Computed values

crystal & symmetry & case & method & remark & result \\
\hline
ScZnGaAl & #47 & neutral aluminum antisite on the gallium site (Al_Ga), supercell of 32 atoms & DFT-r2SCAN & - & average outward breathing displacement of the defect's nearest neighbours -0.007 angstrom; greatest distance moved by any host atom 0.032 angstrom \\
VRh2Ga & #139 & (100) surface plane, 5.9 Å slab & DFT-HSE06 & doubtful: it includes the strain energy of another functional's geometry & E_surf 2.14 J/m^2 \\
BaNi2As2O8 & #148 & substitutional indium impurity at the nickel site (In_Ni), sublattice concentration 1/8 & DFT-PBEsol & - & net spin magnetic moment per cell 13 Bohr magnetons; largest local magnetic moment (spin contribution) 1.552 Bohr magnetons \\
WMoS3Se & - & isolated sheet & HISS & doubtful & electron affinity (EA) 3.80 eV \\
SrZn2GeSi & #107 & (100) surface plane, 8.7 Å slab & N12 & doubtful: it includes the strain energy of another functional's geometry & E_surf 0.84 J/m^2 \\
Pt3Sn2 & #63 & neutral tin-site vacancy (V_Sn) (8-fold site), platinum-rich, 30 atoms/cell & optB88-vdW & doubtful: it includes the strain energy of another functional's geometry & formation energy E_f 1.20 eV \\
TiIrCoSi & F-43m & (110) surface, 6.3 Å film & DFT-r2SCAN & not the ground state & mean nearest-neighbour distance 2.486 angstrom; slab thickness between the outermost nuclei 4.361 angstrom; shortest interatomic distance 2.398 angstrom \\
ZrCo4Pd & F-43m & neutral Pd vacancy, 24-atom cell & v2-sregTM & - & near-Fermi-level density of states (DOS, window half-width ≈ 0.4 eV) 1.042 states/eV per atom; spin polarisation near the Fermi level -64.27 %; net spin magnetic moment per cell 22.35 Bohr magnetons; largest local magnetic moment (spin contribution) 1.587 Bohr magnetons \\
ZrSn3S7Te & #156 & - & r2SCAN+D3(BJ) & - & near-Fermi-level density of states (DOS, window half-width ≈ 0.4 eV) 0.175 states/eV per atom \\
Pb4Sb2O & #107 & - & DFT-PBEsol & - & average volume per atom 27.7 A^3/atom \\
CuAl3As2Se2 & #115 & substitutional sulfur impurity at the arsenic site (S_As), sublattice concentration 1/8 & DFT-HSE06 & doubtful: it includes the strain energy of another functional's geometry & substitution energy 0.85 eV \\
ZrSn3S7Se & #1 & - & r2SCAN+D3(BJ) & - & unit-cell edge length a 3.678 angstrom; b 6.409 angstrom; c-axis lattice parameter 12.45 angstrom \\